Calculated properties

La3Ir2Al4 (C2/m, #12) was studied in DFT (r2SCAN), where its average net Bader charge per La atom equals 1.27 e, its average net Bader charge per Ir atom equals -2.98 e and its average net Bader charge per Al atom equals 0.53 e.
Within DFT (r2SCAN), V2CoRh6 (Fmmm) is found to have an average net Bader charge per V atom of 1.26 e, an average net Bader charge per Co atom of 0.08 e and an average net Bader charge per Rh atom of -0.43 e.
Ca2Au (Pnma, #62) was studied in DFT (r2SCAN), where its average net Bader charge per Ca atom equals 1.28 e and its average net Bader charge per Au atom equals -2.56 e.
CaLa2Pd9 (P4/mmm, #123) was studied in DFT (r2SCAN), where its average net Bader charge per Ca atom equals 1.34 e, its average net Bader charge per La atom equals 1.47 e and its average net Bader charge per Pd atom equals -0.48 e.
Within DFT (r2SCAN), TiZn2In (P4/mmm, #123) is found to have an average net Bader charge per Ti atom of 1.18 e, an average net Bader charge per Zn atom of -0.39 e and an average net Bader charge per In atom of -0.40 e.
Within DFT (r2SCAN), Ca2GaNbO6 (C2/m, #12) is found to have an average net Bader charge per Ca atom of 1.61 e, an average net Bader charge per Ga atom of 2.04 e, an average net Bader charge per Nb atom of 2.85 e and an average net Bader charge per O atom of -1.35 e.
Within r2SCAN+rVV10, Tl2Y2Te3Se (P3m1, #156) is found to have an average net Bader charge per Tl atom of 0.52 e, an average net Bader charge per Y atom of 1.88 e, an average net Bader charge per Te atom of -1.17 e and an average net Bader charge per Se atom of -1.29 e.
Co2PdSe6 (C2/m, #12) was studied in r2SCAN+rVV10, where its average net Bader charge per Co atom equals 0.55 e, its average net Bader charge per Pd atom equals 0.27 e and its average net Bader charge per Se atom equals -0.23 e.